Simulation summary

[HISS] interstitial Ag atom in the vicinity of the a-HfO2/a-InGaZn4O7 interface, a-InGaZn4O7, 3.7 Å from interface 2, bonding 4 O (charge +5) / 3 O + 3 Zn (charge +1) (remark: one site in one model; a metastable level in HSE06; includes a wider rearrangement of the stack; the defect moves or rebonds away from this site; its depth differs with its charge): transition level above valence band of amorphous InGaZn4O7 (+4/+1) = 1.39 eV
[HSE] interstitial C atom in the vicinity of the a-Al2O3/a-InGaZn4O7 interface, 3.5 Å into the amorphous InGaZn4O7 from interface 2, bonded to 3 O at charge +4, bonded to 1 In + 2 O at charge +2 (remark: one site in one model; a metastable level; the glass itself may hold the carrier; includes a wider rearrangement of the stack; this method missed its lab check): transition level above valence band of amorphous InGaZn4O7 (+3/+2) = 0.67 eV, transition level below conduction band of amorphous InGaZn4O7 (+3/+2) = 1.80 eV, transition level above valence band of amorphous Al2O3 (+3/+2) = 0.87 eV, transition level below conduction band of amorphous Al2O3 (+3/+2) = 4.57 eV